Sc4Ni4Ga3Si [P2/m] by r2SCAN+rVV10 (remark: doubtful: it includes the strain energy of another functional's geometry) -> excess enthalpy over a mechanical mixture of Imma ScNiGa and Imma ScNiSi 0.526 meV atom⁻¹